Relaxed structures from a DFT study of an ordered monolayer of the sulfonic acid C18H38O3S (R-SO3H → RSO3* + ½ H2, R = octadecyl) on bare Rh(111)

They can include metastable forms, forms that only their symmetry keeps from distorting, and reference structures, such as a clean host or a free molecule. Many lattices were held, and may come from another functional. Learned potentials proposed many of the starting structures, and made any amorphous part.

A slab (36 C, 74 H, 6 O, 28 Rh and 2 S atoms), relaxed in rev-vdW-DF2 with the first 14 atoms held:
146
Lattice="-6.6964 -6.9591 0 4.0178 -2.3197 0 0 0 54" pbc="T T F"
Rh -2.678 -7.732 1
Rh -4.018 -5.413 1
Rh -1.339 -5.413 1
Rh -2.679 -3.093 1
Rh 0 -3.093 1
Rh 2.679 -3.093 1
Rh 1.339 -0.773 1
Rh -5.357 -6.186 3.187
Rh -2.678 -6.186 3.187
Rh 0 -6.186 3.187
Rh -1.339 -3.866 3.187
Rh 1.339 -3.866 3.187
Rh 0 -1.546 3.187
Rh 2.679 -1.546 3.187
Rh -6.691 -6.955 5.36
Rh -4.016 -6.957 5.364
Rh -1.34 -6.96 5.392
Rh -2.682 -4.644 5.383
Rh -0.004 -4.643 5.35
Rh -1.341 -2.324 5.351
Rh 1.335 -2.314 5.357
Rh -1.354 -5.42 7.541
Rh -2.661 -3.088 7.507
Rh 0.005 -3.056 7.529
Rh 2.68 -3.089 7.472
Rh -2.675 -7.751 7.554
Rh -4.02 -5.406 7.563
Rh 1.318 -0.791 7.56
O -2.743 -2.971 9.645
O -1.2 -5.313 9.748
O 0.035 -3.155 9.728
O -5.277 -7.731 9.803
O -2.816 -7.747 9.764
O -4.023 -5.588 9.809
S 0.043 -4.592 10.096
S -4.036 -7.018 10.191
H -1.696 -2.03 11.653
C 0.193 -4.64 11.86
C -4.006 -7.074 11.991
H -1.874 -6.832 12.087
H 0.158 -5.713 12.111
H 1.434 -2.906 12.146
H -4.058 -8.15 12.223
H -4.947 -6.6 12.32
H -0.698 -4.146 12.278
C 1.501 -3.996 12.303
H -2.77 -5.348 12.4
C -2.763 -6.433 12.608
H -0.066 -1.864 13.564
C 1.803 -4.327 13.759
H -2.236 -3.107 13.894
C -2.654 -6.695 14.121
H 3.173 -2.695 14.104
H -0.501 -6.521 14.199
C -0.866 -1.475 14.223
H -2.678 -7.786 14.3
H 1.004 -3.934 14.416
H -3.542 -6.285 14.643
H -1.348 -5.029 14.609
C -1.375 -6.127 14.752
H 1.588 -1.743 15.527
C -0.57 -1.836 15.674
H -0.617 -2.936 15.794
H -5.868 -7.191 16.029
C -1.195 -6.445 16.243
H -3.052 -3.993 16.213
C 0.781 -1.33 16.163
H -1.37 -1.434 16.324
H -1.236 -7.541 16.39
H 0.165 -4.815 16.686
H -2.045 -6.033 16.82
C 0.126 -5.914 16.816
H -3.49 -8.55 17.505
C 1.047 -1.677 17.623
H 0.991 -2.776 17.754
H -4.251 -7.033 17.987
C -4.304 -8.131 18.128
H -1.492 -3.827 18.206
C -3.655 -3.932 18.293
H 0.237 -1.263 18.254
H -3.7 -5.03 18.43
H 1.754 -4.638 18.691
C -2.313 -3.417 18.826
H -0.461 -5.84 18.905
H -1.893 -8.369 19.488
C -4.052 -8.468 19.594
H 2.593 -2.606 19.732
H -2.665 -6.855 19.962
C -2.712 -7.953 20.106
H 0.111 -3.663 20.189
H 1.827 -1.093 20.215
C -2.051 -3.753 20.299
H -2.101 -4.85 20.44
H -0.646 -2.145 20.669
C -0.701 -3.242 20.812
H -2.864 -3.335 20.923
H -4.321 -5.861 21.468
C -2.462 -8.283 21.575
H 0.167 -0.102 21.717
H -1.077 -6.667 21.94
C -5.14 -5.445 22.087
H -3.28 -7.867 22.193
H 1.727 -3.467 22.17
C -0.435 -3.568 22.285
H -0.482 -4.665 22.434
H 0.962 -1.954 22.656
C 0.913 -3.052 22.795
H -1.248 -3.149 22.908
H -2.727 -5.668 23.449
C -4.887 -5.774 23.556
H -4.938 -6.871 23.698
H -3.502 -4.159 23.933
C -3.546 -5.257 24.07
H -1.687 -7.676 24.175
H -0.676 -0.953 24.167
C 1.179 -3.386 24.266
H 1.14 -4.484 24.405
H 2.564 -1.766 24.65
C 2.52 -2.864 24.786
H 0.361 -2.979 24.89
H -1.135 -5.465 25.437
C -3.294 -5.598 25.537
H -3.334 -6.697 25.667
H -1.928 -3.974 25.947
C -1.96 -5.075 26.065
H -4.118 -5.196 26.157
H 0.914 -0.741 26.189
C 2.771 -3.201 26.258
H -1.276 -1.979 26.392
H -2.568 -8.526 26.672
C 0.078 -0.347 26.799
H 1.939 -2.804 26.871
H 0.472 -5.255 27.428
C -1.701 -5.44 27.526
H -1.727 -6.54 27.63
C -0.369 -4.903 28.047
H -0.356 -3.801 28.023
H -4.21 -7.425 28.212
H -2.528 -5.06 28.153
C 0.316 -0.692 28.271
H 0.311 -1.791 28.389
C -5.068 -7.087 28.816
H -5.069 -5.985 28.796
H 3.486 -2.639 28.875
H -0.179 -5.215 29.086
H -4.891 -7.4 29.857

A slab (36 C, 74 H, 6 O, 28 Rh and 2 S atoms), relaxed in rev-vdW-DF2 with the first 14 atoms held:
146
Lattice="-6.6964 -6.9591 0 4.0178 -2.3197 0 0 0 54" pbc="T T F"
Rh -2.678 -7.732 1
Rh -4.018 -5.413 1
Rh -1.339 -5.413 1
Rh -2.679 -3.093 1
Rh 0 -3.093 1
Rh 2.679 -3.093 1
Rh 1.339 -0.773 1
Rh -5.357 -6.186 3.187
Rh -2.678 -6.186 3.187
Rh 0 -6.186 3.187
Rh -1.339 -3.866 3.187
Rh 1.339 -3.866 3.187
Rh 0 -1.546 3.187
Rh 2.679 -1.546 3.187
Rh -6.693 -6.958 5.368
Rh -4.016 -6.962 5.365
Rh -1.342 -6.966 5.368
Rh -2.684 -4.639 5.364
Rh -0.004 -4.64 5.352
Rh -1.34 -2.325 5.373
Rh 1.335 -2.314 5.372
Rh -4.014 -5.384 7.537
Rh -1.345 -5.409 7.479
Rh 2.686 -3.091 7.482
Rh -2.673 -7.736 7.556
Rh -2.673 -3.087 7.554
Rh 0.011 -3.092 7.566
Rh 1.319 -0.789 7.57
O -4.027 -5.48 9.681
O 0.105 -3.207 9.679
O -2.801 -3.098 9.659
O -5.273 -7.632 9.792
O -2.813 -7.629 9.761
S -4.038 -6.886 10.163
S 0.705 -4.302 10.511
H -1.034 -1.373 10.616
C 2.136 -3.575 11.313
H 1.889 -2.507 11.386
O -0.192 -4.761 11.55
C -4.001 -6.766 11.941
H -1.863 -6.46 11.856
H -4.922 -6.227 12.219
H -2.775 -5.012 12.241
H -4.081 -7.804 12.301
C -2.723 -6.095 12.44
H -1.507 -2.978 12.57
C -1.62 -1.886 12.679
H 0.517 -1.615 12.72
H 1.524 -4.031 13.332
H 3.634 -2.521 13.267
C -0.359 -1.308 13.319
H -0.335 -6.201 13.804
C -2.488 -6.374 13.929
H -2.508 -7.468 14.102
H -1.142 -4.722 14.298
C -1.157 -5.819 14.438
H -3.32 -5.962 14.532
H -0.15 -2.831 14.844
C -0.156 -1.726 14.775
H 1.998 -1.557 14.771
H -5.536 -7.029 15.224
H -1.017 -1.387 15.382
C 1.142 -1.17 15.359
H -2.742 -3.731 15.76
C -0.882 -6.159 15.904
H -0.923 -7.258 16.041
H 0.509 -4.543 16.26
C 0.469 -5.641 16.398
H -1.69 -5.751 16.542
H -3.175 -8.329 16.754
C 1.364 -1.496 16.835
H 1.33 -2.593 16.979
H -3.967 -6.819 17.207
C -4.003 -7.916 17.363
H 0.53 -1.088 17.437
H -1.104 -3.56 17.718
C -3.263 -3.655 17.864
H -3.308 -4.753 18.006
H -1.862 -2.042 18.197
C -1.909 -3.138 18.35
H -0.049 -5.56 18.502
H -1.592 -8.115 18.72
C -3.75 -8.225 18.838
H 2.904 -2.361 18.996
H -2.367 -6.598 19.179
C -2.408 -7.694 19.339
H -4.569 -7.804 19.452
H 0.535 -3.359 19.67
C -1.623 -3.453 19.819
H -1.67 -4.548 19.977
H -0.221 -1.836 20.136
C -0.269 -2.931 20.299
H -2.427 -3.028 20.451
H -3.997 -5.583 20.675
C -2.138 -8 20.812
H -6.203 -6.775 20.974
H -0.741 -6.381 21.138
C -4.805 -5.157 21.3
H -2.947 -7.573 21.435
H 2.175 -3.137 21.624
C 0.017 -3.234 21.771
H -0.03 -4.328 21.936
H 1.415 -1.613 22.082
C 1.37 -2.707 22.249
H -0.788 -2.805 22.399
H -2.369 -5.366 22.618
C -4.526 -5.461 22.771
H -4.572 -6.556 22.935
H -3.127 -3.841 23.073
C -3.173 -4.935 23.246
H -1.313 -7.352 23.399
H -0.208 -0.588 23.589
C 1.65 -3.005 23.722
H 1.603 -4.099 23.889
H -3.649 -8.343 24.043
C 3 -2.478 24.209
H 0.842 -2.575 24.344
H -0.725 -5.142 24.539
C -2.878 -5.223 24.717
H -2.923 -6.315 24.895
H -1.472 -3.603 24.961
C -1.519 -4.691 25.165
H -3.675 -4.786 25.348
H -5.284 -7.3 25.558
C 3.271 -2.778 25.684
H -0.793 -1.552 25.848
H -2.043 -8.11 26.033
C -6.1 -6.887 26.182
H 2.458 -2.35 26.302
H 0.946 -4.87 26.441
C -1.203 -4.935 26.64
H 0.206 -3.311 26.786
H -1.243 -6.021 26.853
C 0.162 -4.383 27.049
H -1.99 -4.476 27.269
H -3.657 -6.986 27.54
C -5.826 -7.205 27.653
H 0.867 -1.343 27.796
C -4.502 -6.624 28.148
H -4.505 -5.523 28.081
H -2.641 -9.138 28.271
C 0.474 -4.553 28.534
H 0.462 -5.616 28.828
H 1.469 -4.149 28.787
H -4.303 -6.894 29.197
H -0.27 -4.029 29.157

A slab (36 C, 74 H, 6 O, 28 Rh and 2 S atoms), relaxed in rev-vdW-DF2 with the first 14 atoms held:
146
Lattice="-6.6964 -6.9591 0 4.0178 -2.3197 0 0 0 54" pbc="T T F"
Rh -2.678 -7.732 1
Rh -4.018 -5.413 1
Rh -1.339 -5.413 1
Rh -2.679 -3.093 1
Rh 0 -3.093 1
Rh 2.679 -3.093 1
Rh 1.339 -0.773 1
Rh -5.357 -6.186 3.187
Rh -2.678 -6.186 3.187
Rh 0 -6.186 3.187
Rh -1.339 -3.866 3.187
Rh 1.339 -3.866 3.187
Rh 0 -1.546 3.187
Rh 2.679 -1.546 3.187
Rh -4.012 -6.961 5.365
Rh -1.338 -6.964 5.363
Rh -2.686 -4.637 5.375
Rh -0.001 -4.639 5.357
Rh -1.336 -2.328 5.374
Rh 1.336 -2.316 5.373
Rh 0 0.001 5.353
Rh -2.681 -7.725 7.544
Rh -1.346 -5.413 7.484
Rh 2.688 -3.08 7.486
Rh 1.323 -0.778 7.539
Rh -4.014 -5.39 7.563
Rh -2.673 -3.092 7.552
Rh 0.01 -3.093 7.571
O -5.46 -7.569 9.638
O -2.601 -3.012 9.644
O -4.144 -5.459 9.69
O 0.172 -3.193 9.694
O -3.063 -7.601 10.218
S -4.315 -6.842 10.262
S 0.899 -4.214 10.504
H -1.174 -5.257 10.884
O 1.912 -3.645 11.37
C -0.307 -5.042 11.535
H 0.182 -6.001 11.778
H -1.342 -7.871 11.853
C -4.842 -6.518 11.945
H 0.116 -0.839 11.882
H -3.91 -6.379 12.516
H -1.244 -3.362 12.536
C 0.928 -0.591 12.584
C -0.677 -4.273 12.797
H 1.474 -1.525 12.798
H -2.358 -5.568 13.172
H 0.245 -3.939 13.305
H -2.861 -8.319 13.596
C -1.486 -5.176 13.727
C -6.351 -6.936 13.864
H -0.881 -6.065 13.997
H 2.582 -3.519 13.956
H -5.53 -6.632 14.544
C -0.62 -0.881 14.632
H -2.567 -3.594 14.731
H -0.096 -1.805 14.944
C -1.982 -4.496 14.998
H -3.679 -5.809 15.238
H 2.28 -1.584 15.542
H -1.12 -4.132 15.59
C -2.84 -5.426 15.853
C 2.815 -2.5 15.863
H -2.25 -6.319 16.14
H 1.041 -3.725 16.053
H 3.644 -2.149 16.509
C 1.873 -3.371 16.693
H 0.045 -6.175 16.815
H -1.61 -1.964 17.021
C -3.407 -4.762 17.105
H -5.137 -6.045 17.273
H 0.752 -1.747 17.59
H -2.576 -4.404 17.744
C -4.312 -5.684 17.918
C 1.3 -2.653 17.916
H -0.45 -3.907 18.124
H -3.748 -6.59 18.217
H 2.132 -2.286 18.549
C 0.377 -3.532 18.76
H -1.436 -6.423 18.853
H 0.929 -4.433 19.091
C -0.879 -7.331 19.157
H -2.619 -8.603 19.324
H -0.764 -1.92 19.651
H -4.072 -4.651 19.803
C -1.795 -8.241 19.97
C -0.209 -2.821 19.979
H -1.952 -4.087 20.174
H -5.256 -6.827 20.28
H 0.615 -2.446 20.618
C -1.129 -3.711 20.814
H -2.937 -6.648 20.888
H -0.572 -4.612 21.141
C -2.381 -7.554 21.201
H 2.574 -1.864 21.38
H 1.74 -4.43 21.714
H -1.556 -7.189 21.845
C -3.298 -8.456 22.023
C -1.72 -3.011 22.037
H -3.461 -4.282 22.225
H -0.063 -0.082 22.338
H -0.898 -2.637 22.679
H -4.439 -6.859 22.936
C -2.637 -3.91 22.866
H -2.078 -4.811 23.185
C -3.882 -7.763 23.252
H 1.07 -2.068 23.439
H 0.231 -4.636 23.778
H -3.056 -7.396 23.892
C 0.794 -5.536 24.094
C 1.899 -1.705 24.078
H -0.948 -6.804 24.299
H 2.456 -2.611 24.387
H -2.398 -2.842 24.731
C -0.112 -6.439 24.929
H -5.925 -7.065 25.005
H -3.568 -5.024 25.233
C 1.324 -1.015 25.313
H -0.428 -2.267 25.497
H -1.247 -4.852 25.871
H -4.541 -7.617 25.952
C 0.407 -1.917 26.136
C -0.675 -5.751 26.172
H -2.42 -7.008 26.423
H 0.959 -2.831 26.431
H 0.164 -5.377 26.791
C -1.56 -6.657 27.027
H 3.319 -2.638 27.091
H -5.014 -5.25 27.302
C -0.157 -1.24 27.383
H -1.93 -2.458 27.551
H -2.64 -5.068 28.022
H 0.679 -0.903 28.027
C -1.086 -2.142 28.193
C -2.077 -5.98 28.298
H -0.55 -3.071 28.461
H -3.835 -7.243 28.57
H -1.214 -5.633 28.898
C -2.959 -6.897 29.145
H 1.847 -2.867 29.217
H -2.404 -7.794 29.467
C 2.397 -3.793 29.458
H -3.33 -6.387 30.048
H 1.713 -4.456 30.012
H -0.797 -1.199 30.138

A slab (18 C, 37 H, 3 O, 16 Rh and 1 S atoms), relaxed in rev-vdW-DF2 with the first 8 atoms held:
75
Lattice="2.6785 4.6394 0 -5.3571 0 0 0 0 54" pbc="T T F"
Rh -2.679 1.546 1
Rh 0 1.546 1
Rh -1.339 3.866 1
Rh 1.339 3.866 1
Rh -4.018 0.773 3.187
Rh -1.339 0.773 3.187
Rh -2.679 3.093 3.187
Rh 0 3.093 3.187
Rh 0.001 0.003 5.365
Rh -4.015 2.32 5.363
Rh -1.337 2.321 5.386
Rh -0.001 4.638 5.362
Rh -2.669 1.547 7.54
Rh 1.337 3.866 7.489
Rh -0.009 1.558 7.562
Rh -1.347 3.854 7.554
O -2.727 1.43 9.708
O 0.155 1.555 9.827
O -1.398 3.987 9.77
S -3.987 0.777 10.16
H 0.762 4.45 11.669
C -3.826 0.79 11.939
H -3.579 1.837 12.177
H -4.82 0.559 12.354
H -0.467 3.438 12.44
C -0.057 4.464 12.413
H -3.102 3.614 13.579
H -1.678 1.22 13.672
C -2.175 0.234 13.777
C 1.5 3.865 14.351
H -2.999 0.389 14.501
H 0.976 2.914 14.576
H 0.081 0.663 15.357
H -1.435 3.045 15.398
C 2.22 4.366 15.603
C -2.15 3.354 16.185
H -1.202 0.005 16.375
H -2.694 2.433 16.474
H -3.505 0.164 17.091
H 0.312 2.545 17.187
C -1.375 3.888 17.389
C -0.389 2.878 17.977
H -2.086 4.208 18.175
H -0.94 1.969 18.292
H 0.958 4.331 18.846
H -3.273 2.072 18.966
C 0.404 3.425 19.163
C 1.388 2.416 19.756
H -0.296 3.763 19.952
H 0.834 1.513 20.081
H -2.612 3.869 20.61
H -1.492 1.611 20.747
C -3.169 2.968 20.935
C -2.189 1.959 21.534
H 1.492 3.316 21.722
H -2.747 1.058 21.861
H -0.833 3.414 22.385
H 0.291 1.161 22.537
C -1.391 2.514 22.713
C -0.414 1.507 23.318
H -2.09 2.866 23.497
H -0.971 0.605 23.64
H 0.929 2.967 24.184
H -3.286 0.732 24.348
C 0.372 2.065 24.505
C -4.01 1.061 25.118
H -0.336 2.411 25.283
H -4.563 0.15 25.42
H -2.702 2.524 26.026
H -1.532 0.273 26.189
C -3.252 1.611 26.327
C -2.278 0.601 26.932
H -3.979 1.935 27.095
H -0.131 4.339 27.282
H -1.733 1.023 27.791

A slab (18 C, 37 H, 3 O, 16 Rh and 1 S atoms), relaxed in rev-vdW-DF2 with the first 8 atoms held:
75
Lattice="-2.6785 -4.6394 0 4.0178 -2.3197 0 0 0 54" pbc="T T F"
Rh 1.339 -5.413 1
Rh 0 -3.093 1
Rh 2.679 -3.093 1
Rh 1.339 -0.773 1
Rh -1.339 -3.866 3.187
Rh 1.339 -3.866 3.187
Rh 0 -1.547 3.187
Rh 2.679 -1.547 3.187
Rh 0 -4.639 5.368
Rh -1.334 -2.32 5.356
Rh 1.344 -2.32 5.38
Rh 0.004 -0.002 5.357
Rh 1.342 -5.413 7.48
Rh 0.003 -3.113 7.547
Rh 2.681 -3.092 7.526
Rh -1.317 -5.399 7.557
O 2.773 -3.162 9.704
O -0.008 -2.98 9.748
O 1.22 -0.81 9.825
S -0.017 -1.552 10.154
H 1.818 -4.594 11.67
C -0.174 -1.562 11.933
H 3.712 -2.821 12.204
H -1.077 -3.487 12.303
H 0.79 -1.916 12.335
C -1.361 -2.422 12.376
H 0.274 -5.353 13.506
C 2.19 -4.396 13.791
H 1.841 -3.345 13.812
C 1.068 -5.312 14.28
H 1.454 -6.345 14.379
H -0.978 -2.123 14.501
H 1.273 -1.311 15.32
H 0.022 -3.857 15.493
C 0.448 -4.873 15.607
C 2.041 -1.185 16.111
H 2.476 -2.191 16.271
H 1.241 -4.78 16.375
H -0.465 -1.834 17.104
H -1.766 -4.352 17.226
C -1.318 -5.35 17.395
C 0.285 -1.671 17.904
H 0.737 -2.664 18.096
H -0.553 -5.204 18.184
H 1.775 -4.636 18.882
H 3.137 -2.511 18.97
C -0.422 -1.18 19.166
C 2.526 -4.463 19.679
H -1.033 -3.132 19.876
H 0.328 -1.007 19.963
H 0.002 -5.117 20.665
H 1.357 -2.985 20.743
C 1.819 -3.971 20.941
C 0.755 -4.938 21.459
H 1.219 -5.924 21.659
H 2.571 -3.794 21.736
H -0.413 -3.458 22.523
H 0.908 -0.947 22.457
C 0.05 -4.444 22.722
C -1.011 -5.411 23.246
H 2.131 -1.758 23.439
H 0.804 -4.264 23.514
H -2.169 -3.931 24.323
H 3.161 -3.728 24.276
C -1.704 -4.917 24.516
C -0.082 -1.244 25.051
H 0.381 -2.234 25.226
H -0.942 -4.74 25.3
H 1.424 -4.229 26.123
H 2.807 -2.094 26.165
C 3.269 -3.083 26.34
C 2.218 -4.058 26.869
H -1.351 -2.719 27.1
H 0.028 -0.602 27.111
H 1.739 -3.683 27.787

A slab (18 C, 37 H, 3 O, 16 Rh and 1 S atoms), relaxed in rev-vdW-DF2 with the first 8 atoms held:
75
Lattice="-2.6785 -4.6394 0 4.0178 -2.3197 0 0 0 54" pbc="T T F"
Rh 1.339 -5.413 1
Rh 0 -3.093 1
Rh 2.679 -3.093 1
Rh 1.339 -0.773 1
Rh -1.339 -3.866 3.187
Rh 1.339 -3.866 3.187
Rh 0 -1.547 3.187
Rh 2.679 -1.547 3.187
Rh 0.009 -4.651 5.384
Rh -2.67 -4.64 5.365
Rh -1.34 -2.324 5.355
Rh 1.343 -2.314 5.358
Rh 0.024 -3.08 7.496
Rh 2.681 -3.101 7.492
Rh -1.332 -5.415 7.562
Rh 1.359 -5.406 7.574
O 1.562 -5.426 9.684
O -1.336 -5.325 9.652
S -1.967 -4.26 10.522
H 2.545 -2.808 10.491
C 3.336 -2.786 11.264
H -0.32 -1.499 11.404
O -1.075 -3.807 11.565
H -0.24 -5.814 12.411
H 1.008 -3.309 12.453
C 2.853 -2.182 12.579
C 1.802 -3.111 13.195
H 1.032 -6.704 13.265
H 2.265 -4.094 13.405
H -0.65 -3.715 14.257
H 0.699 -1.581 14.266
C 1.164 -2.564 14.472
C 0.111 -3.519 15.038
H 0.584 -4.499 15.249
H 1.946 -2.373 15.234
H 1.62 -6.47 16.035
H -1.044 -2.023 16.095
C -0.58 -3.008 16.301
C -1.644 -3.97 16.828
H -1.181 -4.956 17.029
H 0.176 -2.824 17.09
H 2.531 -2.303 17.808
H 1.203 -4.809 17.89
C 1.666 -5.795 18.089
C 3.28 -2.124 18.605
H -0.274 -0.79 18.804
H -1.601 -3.297 18.885
H 0.757 -2.786 19.587
H -0.577 -5.289 19.666
C 2.569 -1.634 19.865
C 1.508 -2.605 20.382
H 1.975 -3.59 20.581
H 0.64 -6.092 20.661
H -1.013 -3.268 21.375
H 0.33 -1.132 21.446
C 0.8 -2.115 21.645
C -0.258 -3.088 22.166
H 0.211 -4.073 22.359
H 1.552 -1.932 22.438
H 1.236 -6.057 23.154
H 2.595 -3.936 23.245
C -0.96 -2.604 23.434
C -2.022 -3.576 23.945
H -1.559 -4.567 24.118
H -0.206 -2.434 24.228
H 2.155 -1.918 24.927
H 0.832 -4.445 25.059
C 1.298 -5.436 25.225
C 2.916 -1.781 25.719
H 3.38 -2.774 25.862
H 2.055 -5.282 26.02
H -0.917 -4.99 26.896
C 2.24 -1.338 27.014
H 1.462 -2.051 27.332
H 0.294 -5.895 27.834

A slab (18 C, 37 H, 3 O, 20 Rh and 1 S atoms), relaxed in rev-vdW-DF2 with the first 10 atoms held:
79
Lattice="-5.3571 -4.6394 0 4.0178 -2.3197 0 0 0 54" pbc="T T F"
Rh -1.339 -5.413 1
Rh -2.679 -3.093 1
Rh 0 -3.093 1
Rh 2.679 -3.093 1
Rh 1.339 -0.773 1
Rh -4.018 -3.866 3.187
Rh -1.339 -3.866 3.187
Rh 1.339 -3.866 3.187
Rh 0 -1.547 3.187
Rh 2.679 -1.547 3.187
Rh -2.682 -4.631 5.351
Rh 0.007 -4.636 5.372
Rh -1.338 -2.321 5.368
Rh 1.338 -2.33 5.373
Rh 4.007 -2.322 5.351
Rh -4.011 -5.402 7.497
Rh -1.345 -5.424 7.496
Rh 0.013 -3.099 7.542
Rh -2.702 -3.116 7.562
Rh 2.688 -3.06 7.57
O -0.106 -3.06 9.706
O 2.715 -3.224 9.823
O -2.573 -3.059 9.783
S -1.327 -2.348 10.172
H 0.891 -2.159 11.827
C -1.247 -2.479 11.947
H -1.381 -6.803 12.088
H -1.384 -3.559 12.12
H -2.132 -1.95 12.337
C 0.07 -1.968 12.541
H -3.131 -4.906 13.03
C 0.077 -0.5 12.971
H 0.279 -2.587 13.432
H -0.051 -4.963 13.585
H 3.227 -2.629 13.633
C -3.989 -4.803 13.721
C 0.051 -5.739 14.369
H -1.81 -3.286 14.536
H 1.527 -0.922 14.515
H -0.834 -5.627 15.026
H 1.219 -3.327 15.096
C -2.697 -3.167 15.185
C 1.371 -4.116 15.858
H -0.491 -1.606 15.879
H -2.604 -3.954 15.96
H 2.547 -1.685 16.5
H 0.523 -4.019 16.563
C -1.335 -1.521 16.592
H -4.495 -4.572 17.262
C 2.725 -2.468 17.264
H -1.166 -2.306 17.355
H -1.464 -4.662 17.908
C -1.315 -6.818 17.983
H 1.886 -2.385 17.982
C -1.282 -5.451 18.665
H -3.144 -2.908 18.677
H 0.208 -0.648 18.739
H -0.119 -3.006 19.325
H -2.123 -5.379 19.382
C 0.031 -5.161 19.392
C 0.051 -3.798 20.081
H -3.806 -3.634 20.144
H 2.204 -3.561 20.136
H -0.804 -3.73 20.78
C 1.348 -3.501 20.835
H 1.154 -1.351 20.753
C 1.34 -2.133 21.516
H -1.867 -6.509 21.574
H 1.523 -4.288 21.595
H -2.943 -4.299 22.118
H 0.483 -2.079 22.215
C 2.629 -1.8 22.267
C -2.754 -5.051 22.907
H -0.594 -4.734 22.982
H 2.808 -2.564 23.049
H -3.615 -4.985 23.597
C -1.469 -4.693 23.652
H -1.519 -3.678 24.077
H -1.281 -5.394 24.481

A slab (18 C, 37 H, 3 O, 20 Rh and 1 S atoms), relaxed in rev-vdW-DF2 with the first 10 atoms held:
79
Lattice="-5.3571 -4.6394 0 4.0178 -2.3197 0 0 0 54" pbc="T T F"
Rh -1.339 -5.413 1
Rh -2.679 -3.093 1
Rh 0 -3.093 1
Rh 2.679 -3.093 1
Rh 1.339 -0.773 1
Rh -4.018 -3.866 3.187
Rh -1.339 -3.866 3.187
Rh 1.339 -3.866 3.187
Rh 0 -1.547 3.187
Rh 2.679 -1.547 3.187
Rh -0.004 -0.003 5.339
Rh -2.677 -4.632 5.359
Rh 0.004 -4.638 5.366
Rh -1.339 -2.335 5.398
Rh 1.334 -2.326 5.357
Rh -4.015 -5.405 7.508
Rh -1.351 -5.427 7.501
Rh 2.704 -3.065 7.508
Rh -2.681 -3.094 7.577
Rh 0.01 -3.079 7.584
O -2.865 -3.101 9.666
O 0.332 -3.07 9.678
S 0.756 -4.241 10.528
H -1.478 -4.938 10.642
C -0.698 -4.784 11.408
O 1.784 -3.888 11.478
H -4.227 -4.563 11.555
H -0.988 -3.914 12.022
C -0.438 -6.042 12.234
H 2.8 -1.785 12.444
H -3.572 -3.571 12.881
C -1.66 -6.387 13.088
H -0.017 -1.562 13.055
H -1.83 -5.579 13.826
C -0.188 -0.77 13.809
H 1.699 -3.351 13.968
H -1.222 -3.256 14.482
H 0.706 -0.762 14.463
C 2.584 -3.427 14.626
H 0.465 -5.094 15.286
C -1.407 -2.494 15.266
H 2.445 -2.665 15.418
H -2.515 -4.98 15.953
C -2.707 -2.824 16.001
H -0.552 -2.57 15.966
H -4.862 -4.432 16.697
C -2.711 -4.183 16.697
H 1.11 -4.353 16.752
C -4.025 -4.48 17.42
H -1.872 -4.232 17.418
H 1.514 -1.996 17.39
H -0.84 -1.444 18.112
C 1.312 -1.194 18.128
H -4.223 -3.679 18.16
H 0.182 -3.643 18.811
C -0.007 -1.489 18.841
H 2.144 -1.241 18.856
H -2.173 -3.116 19.537
C -0.024 -2.843 19.549
H -0.211 -0.688 19.579
H -1.119 -5.294 20.256
C -1.34 -3.144 20.267
H 0.81 -2.886 20.276
H -3.485 -4.785 20.98
C -1.339 -4.491 20.988
H -1.551 -2.338 20.995
C -2.65 -4.811 21.706
H -0.506 -4.514 21.718
H 2.94 -2.322 21.674
C -2.632 -6.166 22.414
H -2.868 -4.016 22.446
H 0.584 -1.832 22.424
H -1.792 -6.191 23.135
H 1.646 -4.029 23.121
C 1.423 -1.858 23.143
C 1.458 -3.217 23.843
H 1.21 -1.064 23.884
H 0.507 -3.436 24.353
H 2.262 -3.255 24.597

A slab (18 C, 37 H, 3 O, 20 Rh and 1 S atoms), relaxed in rev-vdW-DF2 with the first 10 atoms held:
79
Lattice="-5.3571 -4.6394 0 4.0178 -2.3197 0 0 0 54" pbc="T T F"
Rh -1.339 -5.413 1
Rh -2.679 -3.093 1
Rh 0 -3.093 1
Rh 2.679 -3.093 1
Rh 1.339 -0.773 1
Rh -4.018 -3.866 3.187
Rh -1.339 -3.866 3.187
Rh 1.339 -3.866 3.187
Rh 0 -1.547 3.187
Rh 2.679 -1.547 3.187
Rh -1.341 -6.952 5.349
Rh -2.675 -4.636 5.363
Rh 0.005 -4.641 5.384
Rh -1.342 -2.325 5.367
Rh 1.329 -2.323 5.351
Rh -1.341 -5.437 7.542
Rh 2.687 -3.08 7.497
Rh 1.333 -0.787 7.494
Rh -2.681 -3.087 7.557
Rh 0.025 -3.069 7.576
O -1.327 -5.328 9.695
O -2.596 -3.212 9.764
O -0.131 -3.147 9.881
S -1.357 -3.917 10.182
H -2.712 -5.836 11.565
C -1.48 -4.114 11.957
H -3.608 -4.459 12.205
C -2.663 -5.022 12.309
H -0.515 -4.56 12.25
H -1.547 -3.101 12.388
H 1.744 -2.778 13.083
C -2.554 -5.647 13.702
H -1.562 -6.129 13.807
C 1.715 -2.06 13.927
H 0.718 -1.577 13.876
H -2.601 -4.871 14.492
H 0.821 -4.603 14.556
C 1.845 -2.825 15.245
H 2.848 -3.294 15.298
C 0.774 -3.904 15.416
H -0.229 -3.435 15.367
H -4.221 -4.115 16.027
H 1.799 -2.118 16.097
C 0.9 -4.701 16.716
H -2.127 -2.878 16.745
C -0.198 -5.751 16.899
H -1.187 -5.25 16.89
H 0.15 -1.325 17.491
H 0.891 -4.003 17.576
H -3.089 -4.761 18.183
C -4.073 -4.251 18.183
H 3.211 -2.46 18.382
C 0.176 -0.651 18.37
H -0.798 -3.204 18.95
H -4.056 -3.569 19.055
H 1.311 -1.996 19.634
C 0.328 -1.486 19.643
C -0.779 -2.527 19.827
H -1.763 -2.017 19.831
H -1.735 -5.092 20.428
H 0.35 -0.813 20.523
H 0.353 -3.859 21.104
C -0.632 -3.353 21.105
C -1.735 -4.398 21.291
H -2.723 -3.897 21.269
H 2.684 -2.321 21.916
H -0.617 -2.675 21.98
H -0.611 -5.688 22.619
C -1.604 -5.198 22.589
H 1.669 -1.129 22.733
C 2.663 -1.617 22.771
H 1.675 -4.164 23.425
H -1.622 -4.503 23.451
C 2.792 -2.403 24.077
H -0.236 -0.577 24.106
C 1.69 -3.447 24.263
H 0.695 -2.972 24.303
H 2.782 -1.696 24.928
H 1.825 -4.02 25.194
